Ba2CaLaSb2 (P-4m2, no. 115) / hybrid DFT (HSE06) / frequency of the lowest Γ-point optical mode (negative values denote imaginary frequencies): -97.96 cm^-1
CdI2-type HfSe2, at 3 gigapascals / PET-OMat-S+D3(BJ) (machine-learned potential) / frequency of the lowest Γ-point optical mode (negative values denote imaginary frequencies): 99.67 cm^-1
NbTi2C2 (R-3m, no. 166) / PET-OMAD-S (machine-learned potential) / frequency of the lowest Γ-point optical mode (negative values denote imaginary frequencies): 178.4 cm^-1
Cs2HgClBr3 (Immm, no. 71) / DFT-PBEsol / frequency of the lowest Γ-point optical mode (negative values denote imaginary frequencies): 29.06 cm^-1 / average electronic part of the relative permittivity: 3.800 / zero-frequency electronic refractive index (directional average): 1.950